compound, system, theory, remark, thermochemical threshold energy at 0 K [eV]
gas-phase dissociative ionization e⁻ + ScCl2(NMe2) → ScCl2 + NMe2⁺ (rearranged) + 2 e⁻, -, PBE0-D3(BJ)//ωB97X-D3(BJ), not checked against measurements, 9.77
gas-phase dissociative electron attachment e⁻ + Ru(allyl)Cl(CO) → Ru(allyl)(CO)⁻ + Cl, -, CCSD(T)//ωB97X-D3(BJ), not checked against measurements; some of this molecule's thresholds have a large triples correction; a ground state's spin is unsure, 2.85
gas-phase dissociative electron attachment e⁻ + WCl5(NEt2) → WCl4(NEt2) + Cl⁻, -, r2SCAN-D4//ωB97X-D3(BJ), not checked against measurements, -1.06
reaction W(CO)3(N2)(g) + e⁻ → W(CO)3(g) + N2⁺(g) + 2e⁻, -, CCSD(T)//ωB97X-D3(BJ), not checked against measurements, 16.48
Cr(CO)3(OH2)⁺ + CO + 2e⁻ channel in electron ionization of gas-phase Cr(CO)4(OH2), -, ωB97M-V//ωB97X-D3(BJ), not checked against measurements; far from the other functionals; a ground state's spin is unsure, 6.98
the gas-phase dissociative ionization e⁻ + LaCl2(OEt) → LaCl2⁺ + OEt + 2 e⁻, -, PBE0-D3(BJ)//ωB97X-D3(BJ), not checked against measurements; a structure keeps a stray imaginary mode, 10.70
the gas-phase dissociative electron attachment e⁻ + AlCl2(hmds) → AlCl(hmds)⁻ + Cl, hmds: bis(trimethylsilyl)amido, B2GP-PLYP-D3(BJ)//ωB97X-D3(BJ), not checked against measurements, 3.29
gas-phase dissociative ionization e⁻ + Mg(NH2)(NHtBu) → Mg(NH2)⁺ + NHtBu + 2 e⁻, -, B2GP-PLYP-D3(BJ)//ωB97X-D3(BJ), not checked against measurements, 10.44